Calculated properties

[HSE06 (relaxed in HSE06)] oxygen vacancy (V_O) in low-density amorphous InGaZnO4 (ρ = 4.75 g/cm³), realization no. 6 of the 168-atom cell, electron chemical potential at the CBM, atomic reference ½O2 (remark: a learned potential made the glass; not checked against measurements): lowest defect formation energy over all sites, charge state +2 = 2.93 eV, lowest defect formation energy over all sites, charge state 0 = 2.43 eV
[r2SCAN with HSE06 band edges] t-zirconia, Mn_i, dopant-favourable growth limit, μ_Mn − μ_Mn(elemental) = 0 eV (remark: a lower state may be missing; an unsure finite-size correction; not checked against measurements): formation energy (charge +7, Fermi level at VBM) = -14.19 eV, formation energy (charge +6, Fermi level at VBM) = -13.64 eV, formation energy (charge +5, Fermi level at VBM) = -11.65 eV
[PW6B95-D3(BJ) on a saddle from the learned potential OrbMol-v2] the gas-phase oxidative addition Ir(CH2CHCH2)(CO)2 + H2 → IrH2(CH2CHCH2)(CO)2 (remark: not checked against measurements; DFT didn't confirm this saddle): electronic energy of the transition structure in step 2 of the 2-step singlet mechanism referenced to the isolated reactants = 32.1 kJ mol⁻¹
[RPBE] fluorite-type CoSi2 (Fm-3m), Mg on Co's site (remark: not checked against measurements): triply degenerate eigenvalue of the elastic dipole tensor (> 0 for dilatation of the crystal) = 16.9 eV
[HSE] Al7BN8 (Cm), interstitial P, an ordered alloy (remark: a lower state may be missing; a further charge may be stable; this method missed its lab check): highest stable defect charge state = 3 e, lowest stable charge state q = -3 e
[r2SCAN+rVV10] a-ZrSiO4, reaction Si-O + H2O → Si-OH + H-O of one molecule with one Si-O bond, at one 1.64 Å bond picked for a low transition state, with the attacked Si bonded to 4 O, and the leaving O to 1 Si and 2 Zr at angles of 100° and 137° to the bond, with the molecule beside it, before it reacts (remark: a learned potential made the glass; other bonds change too): leaving-group distance d(Si–O_lg) at the attacked Si = 1.63 Å, r(Si_attacked–O_molecule) = 3.26 Å, internuclear distance r from the transferred H to the O of the attacking molecule = 0.99 Å, r(leaving O···transferred H) = 3.65 Å
[PBE0-D3(BJ)/SMD//B3LYP-D4] H2SO4-facilitated water attack on cluster-modeled SiO2 (Si(OH)2F-OSiH3) with Si-O bond rupture in an aqueous medium, microsolvated by 3 additional H2O, c(preassociated etchant) = 1 mol/L, associative path (remark: this method missed its lab check; in ωB97M-V/SMD it lies below a neighboring minimum, so is no barrier from that side): ΔG‡ for H transfer via TS3 measured from the separated reactants at 25 °C = 54.2 kJ mol⁻¹
[harmonic transition-state theory on rev-vdW-DF2] SiClOCH(CH2N(CH3)2)(CH3)(a) fragmentation to SiOCH(CH2N(CH3)2)(CH3)(a) + Cl(a) on (111)-oriented NiSi2 with a terminating layer of Si (remark: this method missed its lab check on barriers): log10 of the rate constant of the forward reaction in s⁻¹ at 200 °C = 10.2, log10 of the rate constant of the forward reaction in s⁻¹ at 300 °C = 10.7, log10 of the rate constant of the forward reaction in s⁻¹ at 400 °C = 11.1, log10 kb (s⁻¹ per site, unit coverages) at 300 °C = 8.6
[harmonic transition-state theory on r2SCAN+rVV10//rev-vdW-DF2] the reaction MoH2Cp2* → MoH2(Cp)* + (Cp)* on Mo(110) precovered with 11.4 H per nm², 1.75 nm² cell (remark: the same calculation in rev-vdW-DF2 missed its lab check on clean surfaces' barriers; an adsorbed state may be short-lived; may be too fast, as any rise to the separated fragments isn't counted): log10 of the rate constant of the forward reaction in s⁻¹ at 200 °C = 12.0, log10 of the rate constant of the forward reaction in s⁻¹ at 300 °C = 12.1, log10 of the rate constant of the forward reaction in s⁻¹ at 400 °C = 12.1
[LDA on r2SCAN+rVV10 geometries] wurtzite Al0.75Sc0.25N(0001) capacitor with Hf(0001) electrodes under short-circuit boundary conditions, single-domain film 8 cation planes thick, less abundant cation ordered in zigzag chains, hexagonal close-packed hafnium strained to match the film (remark: the same calculation in HSE06 missed its lab check; an interface reacted): electron SBH at the interface on the tail side of the polarization vector = 0.75 eV, φBn at the interface where P points from the film into the electrode = 1.44 eV, hole Schottky barrier height with polarization pointing away from the interface = 2.83 eV, hole barrier height for polarization directed toward the interface = 2.14 eV
[r2SCAN+rVV10] yttrium-doped wurtzite AlN (33.3% of cation sites), (0001) film, equibiaxial strain -1%, one SQS realization, cell contents Al32Y16N48: ρ = 4.123 g/cm3, effective polar phonon frequency for E ⊥ c = 547 1/cm, effective polar phonon frequency along c = 457 1/cm
[HSE] monoclinic hafnium oxide (P2_1/c, no. 14), P_O, on O bonded to 3 Hf at 2.08 Å on average, magnetization 0 μB per cell at charge +7 and 1 μB per cell at charge +6 (remark: it has rearranged away from the named sites; one charge is never the lowest (negative U); an unsure charge correction): E(7+/6+) - E_VBM = 2.89 eV, E_CBM - E(7+/6+) = 2.83 eV
[transition-state theory on r2SCAN+rVV10] a-Si3N4 with an areal density of 4.3 per nm² for NH2 and 4.3 per nm² for NH, reaction NH2* + FC6H4NH2 → C6H5FN* + NH3, A = 1.16 nm², P = 10 Pa (remark: this method missed its lab check on sticking probabilities; its edge-sharing tetrahedra may be unusually reactive; one patch of a glass that a learned potential made; the slab has a lower form; with estimated vibrations): log10(k_rev/s⁻¹) at 250 °C = -3.8, log10 of the reaction probability at 250 °C = -15.1
[PBE0-D3(BJ)] gas-phase reaction Al(Me-amd)(C2H5)2 → Al(Me-amd)(C2H5)(CH2) + CH3, Me-amd: N,N'-dimethylacetamidinate (remark: not checked against measurements): heat of reaction, ΔH, at 298 K = 343.5 kJ mol⁻¹, entropy change of the reaction at 298 K and 1 bar = 176 J/(mol K)
[ωB97M-V//r2SCAN+rVV10] fivefold site of ScF3(100), reaction Sc* + 3 F* + 3 SiCl4(g) → Sc vacancy + ScCl3(g) + 3 SiFCl3(g) at a top Sc atom (originally bonded to 5 F), A = 1.62 nm² per surface cell (remark: r2SCAN+rVV10 missed its lab check on which materials etch; the vacancy's form may be peculiar to r2SCAN+rVV10): ΔE_rxn per atom removed (overall reaction) = 4.30 eV
[r2SCAN with HSE06 band edges] tetragonal lead titanate (P4mm, no. 99), Ga_Ti, under the most favourable growth conditions for the dopant, Δμ_Ga = -3.57 eV and Δμ_Ti = -8.05 eV relative to the elemental phases (remark: not checked against measurements): formation energy (charge -1, Fermi level at VBM) = 1.44 eV, formation energy for EF in the middle of the band gap = -0.09 eV